compound, symmetry, theory, remark, result
InYSeS, P-6m2, r²SCAN and r²SCAN+rVV10, -, total (electronic + ionic) dielectric constant 33.2
YS2, C2/m, DFT (r2SCAN), -, total (electronic + ionic) dielectric constant 11.2
W2Ba3O9, R-3m, DFT (r2SCAN), has imaginary modes; without LO-TO splitting, highest phonon wavenumber at q = 0 (without LO–TO splitting) 868 1/cm
T′-neodymium copper oxide, -, DFT (r2SCAN), -, mean Nd on-site force constant 225 N/m; mean Cu on-site force constant 185 N/m; mean O on-site force constant 150 N/m
GaCuF6, R-3, r²SCAN and HSE06, -, optical dielectric constant 2.93; phonon contribution to the static permittivity 3.69; index of refraction (n) 1.71; birefringence Δn 0.040; reflectance in the transparent region below the gap 0.069; electronic part of the polarisability (αel) 8.31 Å³ per formula unit
SbO5As, P212121, DFT (r2SCAN), -, optical dielectric constant 3.13; phonon contribution to the static permittivity 4.28; index of refraction (n) 1.77; birefringence Δn 0.055; reflectance in the transparent region below the gap 0.077; electronic part of the polarisability (αel) 9.89 Å³ per formula unit
silver orthosilicate, P42/n, HSE06 + SOC, -, intrinsic carrier density at 900 K 1.4e+15 cm^-3
Na3Ga(HPO4)(PO4)(OH), C2/m, DFT (r2SCAN), -, F_vib(50 K) 108 meV atom⁻¹; F_vib(100 K) 106 meV atom⁻¹; F_vib(200 K) 98 meV atom⁻¹; F_vib(298 K) 83 meV atom⁻¹; F_vib(600 K) 7 meV atom⁻¹; F_vib(1000 K) -143 meV atom⁻¹